RhPt3 (space group P4/mmm, no. 123), (110) surface plane, 5.8 Å film; PBEsol; work function: 5.6 eV
Mg8ScPt6 (space group R-3, no. 148), (0001) surface plane, 10.8 Å film; optB88-vdW; work function: 3.5 eV
KAgCl3 (space group C2/c, no. 15), neutral silver vacancy, 30-atom cell; PBE0-1/3; computed widest gap near the Fermi level: 3.523 eV; computed gap between filled and empty levels: 0.000 eV
CaHgO2 (space group R-3m, no. 166), (11-20) surface plane, 7.1 Å film; r2SCAN; ionization potential: 5.1 eV
Sc4SeS2 (space group R-3m, no. 166), neutral scandium vacancy (3-fold site), 28-atom cell; r2SCAN+SOC; density of states within about 0.4 eV of the Fermi level: 0.624 states/eV per atom
NbAu2 (space group P6/mmm, no. 191), tungsten on the niobium site, 1 in 9; HSE12s; density of states within about 0.4 eV of the Fermi level: 0.293 states/eV per atom
BaPdZn2 (space group R3m, no. 160), gallium on the zinc site (site 2 of 2), 1 in 16; r2SCAN+SOC; density of states within about 0.4 eV of the Fermi level: 0.521 states/eV per atom
TiTaWAl (space group F-43m, no. 216), scandium on the titanium site, 1 in 8; BEEF-vdW; density of states within about 0.4 eV of the Fermi level: 0.566 states/eV per atom